First-principles data

Task: estimate the optB86b-vdW on r2SCAN geometries result for W on Si's site in TiSi2 (space group Cmcm) (the lowest of the inequivalent sites, rich limits set by the pure elements or spontaneous vacancies, ignoring other compounds) (remark: not checked against measurements).
Answer: defect formation energy of dissolved W, Ti-rich chemical potentials, bulk W reference 0.95 eV and defect formation energy of dissolved W, Si-rich chemical potentials, bulk W reference 1.80 eV

Q: What does r²SCAN give for an interstitial Ag atom (Ag_i) in ruthenium silicide RuSi (space group Pm-3m, No. 221) (remark: not checked against measurements; it pushes an atom of Si off its site)?
A: The heat of solution of Ag from bulk silver is 8.27 eV.

Q: What does PBEsol on rescaled r2SCAN geometries give for an interstitial Ar atom (Ar_i) in Pt (space group Fm-3m, No. 225) (lowest-energy site, kick-out configuration with Ar on the Pt site, Ar coordinated by 13 Pt, host Pt displaced from lattice sites, Ar referenced to Ar gas) (remark: not checked against measurements; run without spin, though r2SCAN would give the crystal moments; the small cell strains the interstitial, raising its energy)?
A: The E_sol (no ZPE) is 11.16 eV and the impurity solution energy after r2SCAN zero-point correction is 11.20 eV.

Q: What does PBEsol on r2SCAN geometries give for Sn on C's site in NbC (space group Fm-3m) (remark: not checked against measurements; the ideal crystal is unstable in this method)?
A: The Sn impurity formation energy, referenced to bulk Sn and diamond is 7.04 eV.

Task: estimate the PBEsol on r2SCAN geometries result for Nb at the Ti position (Nb_Ti) in titanium silicide TiSi (space group Pnma, No. 62) (chemical potentials bounded by the elemental phases or spontaneous vacancy formation, competing compounds not considered) (remark: not checked against measurements).
Answer: defect formation energy of dissolved Nb, Ti-rich chemical potentials, bulk Nb reference 0.29 eV and defect formation energy of dissolved Nb, Si-rich chemical potentials, bulk Nb reference -1.42 eV

Task: estimate the r2SCAN+rVV10 on r2SCAN geometries result for interstitial Co in a-C:H (36 at.% H) (charge state +1, EF at midgap, averaged over the lowest-energy site of each cell) (remark: not checked against measurements; the glass is a bond-switching model).
Answer: heat of solution relative to bulk Co 2.26 eV and solution energy relative to an isolated Co atom -2.63 eV

Task: estimate the PBEsol on r2SCAN geometries result for Mg at the Ir position (Mg_Ir) in iridium oxide IrO2 (space group P42/mnm, No. 136) (remark: not checked against measurements).
Answer: solution energy of Mg relative to bulk Mg and bulk Ir -3.93 eV

Q: What does PBEsol on r2SCAN geometries give for Sn at the Ru position (Sn_Ru) in RuTi intermetallic (space group Pm-3m, No. 221) (remark: not checked against measurements)?
A: The solution energy of Sn relative to bulk Sn and bulk Ru is 1.85 eV.

Q: What does r²SCAN give for Pd at the C position (Pd_C) in tungsten carbide W2C (space group P-31m, No. 162) (lowest of the nonequivalent sites, elemental-reference or zero-vacancy-energy bounds for the rich limits, equilibrium with other compounds disregarded) (remark: not checked against measurements)?
A: The defect formation energy of dissolved Pd, W-rich chemical potentials, bulk Pd reference is 4.77 eV and the defect formation energy of dissolved Pd, C-rich chemical potentials, bulk Pd reference is 4.86 eV.

Task: estimate the r²SCAN result for Zn at the Ti position (Zn_Ti) in titanium nitride Ti2N (space group P42/mnm, No. 136) (remark: not checked against measurements).
Answer: solution energy of Zn relative to bulk Zn and bulk Ti 3.21 eV

Task: estimate the r²SCAN result for S at a vacancy trap on the Ni sublattice of nickel silicide Ni2Si (space group Pnma, No. 62) (most stable inequivalent Ni site, 8 Ni neighbours around S, a single Si moved off its own site onto an Ni site, including the vacancy formation energy, gaseous S2 as S source, Ni removed to elemental Ni) (remark: not checked against measurements).
Answer: E_sol (no ZPE) 2.62 eV and dissolution energy including zero-point vibrational energy 2.66 eV

Q: What does PBEsol on r2SCAN geometries give for an interstitial Ni atom (Ni_i) in hafnium boride HfB2 (space group P6/mmm, No. 191) (remark: not checked against measurements; may not be converged with the cell's size; it pushes an atom of B off its site)?
A: The heat of solution of Ni from bulk nickel is 6.26 eV.

Q: What does PBEsol on rescaled r2SCAN geometries give for O trapped at a vacancy of P in MoP (space group P-6m2) (O next to 3 Mo, including the vacancy's formation, O taken from H2O with release of H2, removed P referred to the pure element) (remark: not checked against measurements)?
A: The E_sol (no ZPE) is 3.44 eV and the impurity solution energy after r2SCAN zero-point correction is 3.22 eV.

Task: estimate the RPBE on r2SCAN geometries result for vanadium at the Si position in cobalt silicide CoSi2 (space group Fm-3m, No. 225) (chemical potentials bounded by the elemental phases or spontaneous vacancy formation, competing compounds not considered) (remark: not checked against measurements).
Answer: defect formation energy of dissolved V, Co-rich chemical potentials, bulk V reference -0.58 eV and defect formation energy of dissolved V, Si-rich chemical potentials, bulk V reference 0.04 eV

Task: estimate the r2SCAN+rVV10 on rescaled r2SCAN geometries result for Cl at a vacancy trap on the Al sublattice of tantalum aluminum carbide Ta2AlC (space group P63/mmc, No. 194) (Cl coordinated by 3 Ta, vacancy formation energy included, Cl from HCl releasing H2, removed Al referenced to elemental Al) (remark: not checked against measurements).
Answer: E_sol (no ZPE) 3.50 eV and impurity solution energy after r2SCAN zero-point correction 3.51 eV

Task: estimate the PBEsol on r2SCAN geometries result for Cr at the Zr position (Cr_Zr) in zirconium nitride ZrN (space group Fm-3m, No. 225) (chemical potentials bounded by the elemental phases or spontaneous vacancy formation, competing compounds not considered) (remark: not checked against measurements).
Answer: defect formation energy of dissolved Cr, Zr-rich chemical potentials, bulk Cr reference 3.16 eV and defect formation energy of dissolved Cr, N-rich chemical potentials, bulk Cr reference 0.19 eV

Task: estimate the r²SCAN result for an extra Be atom in amorphous ZrB2 (relaxed from the largest voids, mean over sites) (remark: not checked against measurements; a learned potential made the glass).
Answer: heat of solution relative to bulk Be -0.27 eV

Task: estimate the HSE06 on r2SCAN geometries result for an extra Ga atom in amorphous La2O3 (charge +1, Fermi level at mid-gap, mean over cells' lowest sites) (remark: not checked against measurements; a learned potential made the glass; the glass settled further in some cells; charge or spin leaves the guest in some cells; this method may prefer other sites).
Answer: solution energy relative to an isolated Ga atom -2.99 eV

Task: estimate the HSE06 on r2SCAN geometries result for Ag_i in amorphous HfO2 (charge state +1, EF at midgap, averaged over the lowest-energy site of each cell) (remark: not checked against measurements; a learned potential made the glass; the glass settled further in some cells).
Answer: solution energy relative to an isolated Ag atom -1.13 eV

Q: What does optB86b-vdW on r2SCAN geometries give for Mn at the Ni position (Mn_Ni) in nickel silicide Ni3Si (space group Pm-3m, No. 221) (chemical potentials bounded by the elemental phases or spontaneous vacancy formation, competing compounds not considered) (remark: not checked against measurements)?
A: The defect formation energy of dissolved Mn, Ni-rich chemical potentials, bulk Mn reference is 0.44 eV and the defect formation energy of dissolved Mn, Si-rich chemical potentials, bulk Mn reference is -0.16 eV.

Task: estimate the RPBE on r2SCAN geometries result for Bi at the Ru position (Bi_Ru) in Ru2Al3 intermetallic (space group I4/mmm, No. 139) (remark: not checked against measurements).
Answer: solution energy of Bi relative to bulk Bi and bulk Ru 4.25 eV

Q: What does optB86b-vdW on r2SCAN geometries give for Nb at the Hf position (Nb_Hf) in hafnium nitride HfN (space group Fm-3m, No. 225) (remark: not checked against measurements)?
A: The solution energy of Nb relative to bulk Nb and bulk Hf is 1.24 eV.

Q: What does PBEsol on r2SCAN geometries give for an extra Ir atom in amorphous SrTiO3 (charge +2, Fermi level at mid-gap, mean over cells' lowest sites) (remark: not checked against measurements; a learned potential made the glass)?
A: The heat of solution relative to bulk Ir is 2.50 eV and the solution energy relative to an isolated Ir atom is -5.87 eV.

Q: What does r²SCAN give for In at the vanadium position (In_V) in vanadium nitride V2N (space group P-31m, No. 162) (remark: not checked against measurements)?
A: The solution energy of In relative to bulk In and bulk V is 4.21 eV.